DFT results

Rh8In (I4/mmm) was studied in DFT-PBEsol, where its formation energy from the elements equals -0.02 eV per atom.
Se substituting for C in Al4CO4 (Cmc21) (1 in 6) was studied in DFT-HSE06, where its a equals 5.666 Å, its unit cell dimension b equals 8.763 Å, its c-axis lattice parameter equals 9.386 Å, its average bond length at the dopant site (4 nearest neighbors) equals 2.408 Å and its relative variation of the volume per atom equals 4.458 %.